DFT results

Within r²SCAN on r²SCAN+rVV10 geometries, an unsupported (101) nanosheet comprising 8 cationic layers of orthorhombic Pca21-Hf0.5Zr0.5O2 (polar axis [001], Hf planes alternating with Zr planes, adsorbed F⁻ (positive face) and H⁺ (negative face), each at a coverage of 1 per 37 Å²) (remark: not checked against measurements; sensitive to the arrangement of H) is found to have an E_vac(P+ face) − E_vac(P− face) of 0.85 eV.
Within r²SCAN+rVV10, an unsupported (001) nanosheet comprising 6 cationic layers of orthorhombic Pca21-ZrO2 (polar axis c, in-plane lattice relaxed, with areas as cut, with 1 × (OH⁻ added on the positive face and H⁺ added on the negative face) per 27 Å² cell) (remark: not checked against measurements; sensitive to the arrangement of H) is found to have an E_vac(P+ face) − E_vac(P− face) of 0.00 eV.
a free-standing (111) film of 5 cation layers cut from rhombohedral (R3) HfO2 (indexed on a 5.1 × 5.1 × 5.1 Å cell, with 4 H2O taken up on each face per 44 Å² cell, faces named by its polarization as cut) was studied in LDA on r²SCAN+rVV10 geometries (remark: not checked against measurements; the film left that phase as it relaxed, and what it became depends on the search; some molecules are loosely bound and turn easily; sensitive to the arrangement of H), where its E_vac(P+ face) − E_vac(P− face) equals 1.44 eV.